First-principles data

We ran rev-vdW-DF2 on AlH2F on Ir(111) (remark: this method missed its lab check on binding energies; a bond is so stretched that an adsorbate may be little more than its pieces) and found that its harmonic Gibbs free energy of adsorption at 10 Pa and 200 °C is -2.75 eV, its harmonic Gibbs free energy of adsorption at 10 Pa and 300 °C is -2.50 eV and its harmonic Gibbs free energy of adsorption at 10 Pa and 400 °C is -2.25 eV.

When SiCl4 on Mo(321) is calculated with optB88-vdW//rev-vdW-DF2 (remark: the same calculation in rev-vdW-DF2 missed its lab check on binding energies; some starts fell apart, so it may be short-lived), the harmonic Gibbs free energy of adsorption at 10 Pa and 200 °C is 0.31 eV, the harmonic Gibbs free energy of adsorption at 10 Pa and 300 °C is 0.53 eV and the harmonic Gibbs free energy of adsorption at 10 Pa and 400 °C is 0.76 eV.